The (10-13) surface of Mo4TcP5 [P-6m2] was studied in PET-MAD, where its ETS for N2 dissociation (relaxed and evaluated with an ML potential) equals 0.70 eV, its MLIP molecular adsorption energy of N2 (MLIP-relaxed structures) equals -1.31 eV and its co-adsorption energy of neighbouring N2 fragments from a machine-learning interatomic potential at its own optimised geometries equals -0.41 eV.
Within PET-MAD, the GdRu2P2 (001) surface [I4/mmm, tetragonal] is found to have an ETS for N2 dissociation (relaxed and evaluated with an ML potential) of 1.02 eV, a MLIP molecular adsorption energy of N2 (MLIP-relaxed structures) of -0.96 eV and a co-adsorption energy of neighbouring N2 fragments from a machine-learning interatomic potential at its own optimised geometries of -1.26 eV.
the Nb2TcRhAs2 (10-1) surface [P2_1/m, monoclinic] was studied in PET-MAD, where its ETS for N2 dissociation (relaxed and evaluated with an ML potential) equals 0.58 eV, its MLIP molecular adsorption energy of N2 (MLIP-relaxed structures) equals -0.95 eV and its co-adsorption energy of neighbouring N2 fragments from a machine-learning interatomic potential at its own optimised geometries equals -0.87 eV.
the DyCo2RuB2 (010) surface [Cmmm, orthorhombic] was studied in PET-MAD, where its ETS for N2 dissociation (relaxed and evaluated with an ML potential) equals 0.74 eV, its MLIP molecular adsorption energy of N2 (MLIP-relaxed structures) equals -1.39 eV and its co-adsorption energy of neighbouring N2 fragments from a machine-learning interatomic potential at its own optimised geometries equals -0.30 eV.
the MgTc3Co3P4 (20-21) surface [P-6m2, hexagonal] was studied in PET-MAD, where its ETS for N2 dissociation (relaxed and evaluated with an ML potential) equals 0.47 eV, its MLIP molecular adsorption energy of N2 (MLIP-relaxed structures) equals -1.21 eV and its co-adsorption energy of neighbouring N2 fragments from a machine-learning interatomic potential at its own optimised geometries equals -1.55 eV.
Within PET-MAD, the (001) surface of LiMgHfPd [P4/nmm] is found to have an ETS for N2 dissociation (relaxed and evaluated with an ML potential) of 0.11 eV, a MLIP molecular adsorption energy of N2 (MLIP-relaxed structures) of -1.36 eV and a co-adsorption energy of neighbouring N2 fragments from a machine-learning interatomic potential at its own optimised geometries of -1.80 eV.
Within PET-MAD, the CaTc3Co3P4 (20-21) surface [P-6m2, hexagonal] is found to have an ETS for N2 dissociation (relaxed and evaluated with an ML potential) of 0.08 eV, a MLIP molecular adsorption energy of N2 (MLIP-relaxed structures) of -1.28 eV and a co-adsorption energy of neighbouring N2 fragments from a machine-learning interatomic potential at its own optimised geometries of -0.73 eV.
Within PET-MAD, the DyNi2Ge2 (103) surface [I4/mmm, tetragonal] is found to have an ETS for N2 dissociation (relaxed and evaluated with an ML potential) of 2.25 eV, a MLIP molecular adsorption energy of N2 (MLIP-relaxed structures) of -0.42 eV and a co-adsorption energy of neighbouring N2 fragments from a machine-learning interatomic potential at its own optimised geometries of 1.31 eV.